First-principles data

compound & space group & functional & resistivity times mean free path, ρλ (in the basal plane) [10⁻¹⁶ Ω m²] & resistivity times mean free path, ρλ (along c) [10⁻¹⁶ Ω m²] & Poisson's ratio (Hill average) & longitudinal speed of sound in a polycrystal [km/s] & transverse speed of sound in a polycrystal [km/s] & elastic Debye temperature [K] \\
\hline
Ag$_{5}$Sn & #155 & DFT (PBEsol) & 12.49 & 13.49 & 0.384 & 3.734 & 1.619 & 209.4 \\